Calculated properties

V2Pd3Au3 (Fmmm) | r²SCAN (remark: doubtful: the cell and its end members may not have kept one structure) | ΔE_mix vs. Pm-3m VPd3 and Pm-3m VAu3 -47.12 meV atom⁻¹